With r2SCAN, we obtain for MgNb2O4 (Pnnm) an energy of formation of -2.75 eV/atom.
Calculations on the BeSnAsP (021) surface (Cc) with r2SCAN yield a surface energy of 0.94 J/m2.
With r2SCAN+rVV10, we obtain for the HfSb2 (110) surface (P4/nmm) a work function of 4.58 eV.
With r2SCAN, we obtain for Ba2Ir4Al18H (Amm2) (no spin) a density of 5.41 g/cm³, a cohesive energy of 4.59 eV/atom and a states at Fermi level of 0.083 per eV per atom.
Calculations on He in an interstitial position in Th4Ru3 (I-43d) with r2SCAN yield a binding energy of one added He atom of -1.99 eV, a volume that one added He atom takes up of 7.3 Å³ and a change of the cell's net moment with one He atom added of 0.00 μB.
With HSE06, we obtain for KYO2 (R-3m) a calculated least direct gap of 5.87 eV.
With r2SCAN, we obtain for the LaC6N9 (021) surface (Cmcm) a surface energy of 0.11 J/m2.
Calculations on Co3As2O6 (Pbam) with r2SCAN+U yield a density of 4.00 g/cm³ and an energy above competing phases of -22 meV/atom.
With r2SCAN, we obtain for Tl2HgCdInTa3O14 (C2/m) an electronic permittivity by r2SCAN of 6.07.
Calculations on SrPbHfGeO6 (F-43m) with r2SCAN yield a volume of 12.4 Å³/atom.
With r2SCAN, we obtain for KNaBa7Al12O24Te (Pm) a bulk modulus of 83 GPa.
Calculations on PrNi4B (P6/mmm) with r2SCAN (remark: 4f moments left out) yield a net moment of 0.00 μB/atom. Experimentally, it has a saturation moment per atom of 0.3 μB.
With r2SCAN, we obtain for the (010) surface of Na2S·5H2O (Cmcm) a surface energy of 0.36 J/m2.
With r2SCAN, we obtain for KOsO3 (Cmmm) a density of 7.32 g/cm³ and a cohesive energy of 4.95 eV/atom.
With r2SCAN+rVV10, against HSE06's band edges, we obtain for H in an interstitial position in In7AsP6 (Cmc21) a defect's donor level, below the conduction-band bottom of 0.25 eV, a defect's acceptor level, above the valence-band top of 1.07 eV, a defect's deepest level, from the nearer band edge of 0.25 eV and a formation energy of interstitial H⁺ at the valence-band top of 0.99 eV.
With r2SCAN+rVV10, we obtain for the Ag2CuAsO4 (011) surface (P1) a semilocal electron affinity of 4.90 eV and a semilocal ionisation energy of 5.21 eV.
With r2SCAN+rVV10, against HSE06's band edges, we obtain for substitutional C on the N site in Cs2(N3)I (I4/mmm) a defect's donor level, below the conduction-band bottom of 3.03 eV, a defect's acceptor level, above the valence-band top of 2.32 eV and a defect's deepest level, from the nearer band edge of 2.32 eV.
Calculations on Cu2ZnSiTe4 (Pmn21) with r2SCAN+rVV10 yield a bulk modulus of 59 GPa.
Calculations on the face-centered cubic Pb (100) surface with r2SCAN yield a work function of 3.91 eV. Measurements on the (100) surface of Pb (Fm-3m) find a work function of 4.01 eV ((100) face).
Calculations on the Co2Ni2Pt5 (001) surface (C2/m) with r2SCAN (remark: on (001), next to Pt) yield a barrier to splitting gaseous H2O in r2SCAN of 1.11 eV, a barrier to splitting adsorbed H2O in r2SCAN of 1.37 eV, a transition-state energy for splitting H2O in r2SCAN of 1.11 eV and an energy of H2O's fragments side by side in r2SCAN of 1.04 eV.
With r2SCAN, we obtain for YAl2BO6 (P21/c) a bulk modulus of 187 GPa.
Calculations on Ag5CuV2O8 (P1) with r2SCAN yield a density of 6.19 g/cm³, an energy above competing phases of 21 meV/atom and a cohesive energy of 4.43 eV/atom.
Calculations on ThN2 (C2/c) with r2SCAN yield a net moment of 0.00 μB/atom.
Calculations on Zr9C4O2 (P-3c1) with r2SCAN yield a density of 6.61 g/cm³, an energy above competing phases of 106 meV/atom, a cohesive energy of 7.11 eV/atom and a states at Fermi level of 0.71 per eV per atom.